Calculated properties

Q: What does HSE06 give for a substitutional Mg impurity at the Ti site (site 2 of 4) in monoclinic Ti5NbC3 (C2/m) (site fraction 1/20)?
A: The substitution energy is 2.38 eV.

Task: estimate the PET-OMAD-S (machine-learned potential) result for tetragonal Cs2VOF5 (I4mm).
Answer: shear modulus (Hill average) 6.16 GPa, Young's modulus (Hill average) 16.43 GPa, elastic constant C11 25.52 GPa, elastic constant C12 12.24 GPa, elastic constant C13 12.24 GPa and elastic constant C33 23.91 GPa

Task: estimate the HSE06 result for a tetragonal Cs2PtH4(100) slab (P42/mnm) (12.2 Å thick film).
Answer: calculated band gap 3.96 eV

Q: What does MACE-MPA-0 (machine-learned potential) give for Cd substituting for Au in AuCu (R-3m) (1 in 16)?
A: The substitution energy is -0.04 eV.

Q: What does r2SCAN give for a neutral vacant Sc site (site 2 of 5) in monoclinic ordered Sc0.875Al0.125N (P2/m) (32-atom host supercell)?
A: The mean outward shift of the defect site's first shell of neighbours is 0.118 Å and the largest shift of a host atom is 0.119 Å.

Task: estimate the PBEsol result for a substitutional Mo impurity at the Ga site in GaP (site fraction 1/16).
Answer: net spin moment of the cell 1 μB and largest spin moment on one atom 0.539 μB

Task: estimate the HSE06 result for rhombohedral InNiO3 (R3c).
Answer: largest spin moment on one atom 1.207 μB

Task: estimate the r2SCAN result for a cubic USi3(111) slab (Pm-3m) (11.5 Å thick film).
Answer: density of states within about 0.2 eV of the Fermi level 0.928 states/eV per atom